formula & case & theory & remark & segregation energy from its most stable form, which pushes one Co off its site into an interstice, in bulk CoSi2 (negative if bound) [eV] \\
\hline
interstitial B at the Si-terminated CoSi$_{2}$(111)–N-terminated WC-type TaN(0001) coincidence boundary & ground-state interstitial site, one solute per 0.86 nm² of interface, 7:12 surface-cell match, rotation angle 10.9°, TaN under -2.2% and -2.2% in-plane strain & r²SCAN & not checked against measurements; an idealized interface, with no sites tried inside the TaN; it's nearly two separate defects in one place; a lower structure may exist; the clean interface may be only metastable & -1.40 \\